r2SCAN+SOC run on SrMg₂Au (space group Cmcm) finished: mean atomic volume = 26.1 A^3/atom
r2SCAN+D4 run on Ca5N2S2 (space group C2/m) finished: mean atomic volume = 20.5 A^3/atom